{"compound": "monoclinic Al2MgTe2S2", "space_group": "C2", "method": "r²SCAN+rVV10", "volume per atom [Å3/atom]": 26.9}
{"compound": "tetragonal Cd7Cu4Na(201) slab", "space_group": "P4/mbm", "method": "GGA-PBEsol", "surface formation energy [J/m²]": 0.72}
{"compound": "tetragonal hafnium molybdate (HfMo2O8)", "space_group": "P4/nnc", "method": "r²SCAN", "ρ_calc [g/cm3]": 5.06, "decomposition energy ΔE_d (compound minus competing phases) [meV per atom]": 21, "cohesive energy of the solid [eV atom⁻¹]": 6.20}
{"compound": "tetragonal Mg6Sc4La6Ca3BaGe10H6", "space_group": "P4mm", "method": "r²SCAN", "heat of formation [eV atom⁻¹]": -0.76}